DFT results

Al8P5Sb3 [Amm2], neutral Sb vacancy (site 1 of 2), 32-atom cell, from the pure elements / PET-OMat-S (machine-learned potential) / formation energy 2.59 eV
rhombohedral Ge4SSeTe2 [No. 160], P_{Te} (site 1 of 2), 1/8 substitution / HSE06 hybrid DFT / computed largest energy gap near the Fermi level 0.326 eV / computed highest occupied to lowest unoccupied eigenvalue gap 0.000 eV
monoclinic Mo2Rh2Pt5 [No. 12], (100) face, 12.4 Å thick film / HSE06 hybrid DFT / work function Φ 5.01 eV
triclinic Fe4AsPO11 [No. 1] / DFT (PBEsol) (remark: not the ground state) / V/N 10.8 Å³/atom
trigonal InAlAsSb [No. 156], As_{Sb}[0] (next to 4 In), 32-atom simulation cell, with respect to the elemental phases / SCAN+rVV10 (remark: doubtful: it includes the strain energy of another functional's geometry) / formation energy -0.43 eV
monoclinic HfZrSeTe3 [No. 8], Sb_{Te} (site 2 of 3), 1/18 substitution / rVV10 / ΔE_sub 1.25 eV
cubic NaCaCrH6 [No. 216], V_{Ca}[0], 36-atom simulation cell, with respect to the elemental phases / r2SCAN meta-GGA / formation energy 6.70 eV
tetragonal Y5RhAu4 [No. 123], (110) face, 7.5 Å thick film / r2SCAN meta-GGA / surface energy 1.09 J/m²